Computed values

crystal	space group	case	functional	result
KSrVO₄	Pnma, No. 62	under biaxial strain of +3% in the (100) plane	PET-OMAD-S (machine-learned potential)	total energy per atom referenced to zero strain 8.885 meV per atom; direction-averaged in-plane stress σ_ip (positive for tension) 3.008 GPa
AgCuGa2Se4	I-4	-2.25% uniaxial strain along [110]	DFT (PBEsol)	total energy per atom referenced to zero strain 2.559 meV per atom; axial stress under uniaxial loading (tensile positive) -1.580 GPa